zirconium molybdenum sulfide (ZrMo6S8) in R-3 / r2SCAN meta-GGA / d_NN(Mo–S) 2.41 Å / d_NN(Zr–S) 2.56 Å
GdSiBO5 in P3_1 / r2SCAN meta-GGA / d_NN(B–O) 1.44 Å / d_NN(Si–O) 1.60 Å / d_NN(Gd–O) 2.32 Å
cesium lithium cobalt bromide (CsLiCoBr4) in P2_1/m / r²SCAN+U+rVV10 / d_NN(Co–Br) 2.38 Å / d_NN(Li–Br) 2.49 Å / d_NN(Cs–Br) 3.50 Å
YScMg2 intermetallic in P4/mmm / r2SCAN meta-GGA / d_NN(Sc–Mg) 3.22 Å / d_NN(Y–Mg) 3.22 Å
MgZr4C2Bi in P-6m2 / r2SCAN meta-GGA / d_NN(Zr–C) 2.31 Å / d_NN(Zr–Bi) 3.15 Å / d_NN(Mg–Zr) 3.34 Å
MgCoGa intermetallic in I4mm / r2SCAN meta-GGA / d_NN(Co–Ga) 2.46 Å / d_NN(Mg–Co) 2.70 Å
Na4BiNp3S8 in R-3m / r2SCAN meta-GGA / d_NN(Np–S) 2.82 Å / d_NN(Bi–S) 2.84 Å / d_NN(Na–S) 2.94 Å
K2CaP2O6 in C2/m / r2SCAN meta-GGA / d_NN(P–O) 1.53 Å / d_NN(Ca–O) 2.33 Å / d_NN(K–O) 2.82 Å
CaY2Zn3 intermetallic in P4/mmm / r2SCAN meta-GGA / d_NN(Y–Zn) 3.05 Å / d_NN(Ca–Zn) 3.20 Å
Hf5Zr3N2 in Ibam / r2SCAN meta-GGA / d_NN(Hf–N) 2.22 Å / d_NN(Zr–N) 2.29 Å / d_NN(Hf–Zr) 3.16 Å
Bi3O2(PO4)2 in P-1 / r2SCAN meta-GGA / d_NN(P–O) 1.53 Å / d_NN(Bi–O) 2.08 Å
sodium lithium hafnium chloride (NaLiHfCl6) in P-31c / r²SCAN+rVV10 / d_NN(Hf–Cl) 2.45 Å / d_NN(Li–Cl) 2.53 Å / d_NN(Na–Cl) 2.78 Å
lithium chromium tin sulfide (LiCrSnS4) in Imma / r2SCAN meta-GGA / d_NN(Li–S) 2.40 Å / d_NN(Cr–S) 2.43 Å / d_NN(Sn–S) 2.54 Å
VMn5Ga4 in P4/mmm / r2SCAN meta-GGA / d_NN(V–Mn) 2.57 Å / d_NN(Mn–Ga) 2.63 Å
silver indium chloride (Ag5In2Cl12) in C2/m / r²SCAN+rVV10 / d_NN(In–Cl) 2.48 Å / d_NN(Ag–Cl) 2.49 Å
CaRuAl4 intermetallic in Pmma / r2SCAN meta-GGA / d_NN(Ru–Al) 2.37 Å / d_NN(Ca–Ru) 3.00 Å
Cs2Y2Te3Se in P3m1 / r²SCAN+rVV10 / d_NN(Y–Se) 2.94 Å / d_NN(Y–Te) 3.08 Å / d_NN(Cs–Se) 3.61 Å / d_NN(Cs–Te) 3.74 Å
CaAg6Ga6 intermetallic in Immm / r2SCAN meta-GGA / nearest-neighbour Ga–Ga distance 2.63 Å / d_NN(Ag–Ga) 2.69 Å / nearest-neighbour Ag–Ag distance 2.83 Å / d_NN(Ca–Ag) 3.23 Å
L21 ThAu2In / r2SCAN meta-GGA / d_NN(Au–In) 3.09 Å / d_NN(Th–Au) 3.09 Å
yttrium indium oxide (Y3InO) in P4/nmm / r2SCAN meta-GGA / d_NN(Y–O) 2.24 Å / d_NN(Y–In) 3.24 Å / nearest-neighbour Y–Y distance 3.24 Å
NiIr2 intermetallic in Cm / r2SCAN meta-GGA / d_NN(Ni–Ir) 2.58 Å / nearest-neighbour Ir–Ir distance 2.62 Å
Cs2Ce(AsO4)2 in I4_1/amd / r2SCAN meta-GGA / d_NN(As–O) 1.69 Å / d_NN(Ce–O) 2.32 Å / d_NN(Cs–O) 2.98 Å
NiVTe5 in Cmcm / r²SCAN+rVV10 / d_NN(Ni–Te) 2.54 Å / d_NN(V–Te) 2.73 Å
SrPd2ZnAl intermetallic in I-4m2 / r2SCAN meta-GGA / d_NN(Pd–Al) 2.54 Å / d_NN(Pd–Zn) 2.54 Å / d_NN(Sr–Pd) 3.30 Å